Calculated properties

Au<sub>4</sub>InSn in #146; DFT (PBEsol); V/N 19.4 A^3/atom
Ni3Ag3Sn2 in R3m; DFT-LDA; electronic DOS in a window of about ±0.2 eV centered on the Fermi energy 0.490 states/eV per atom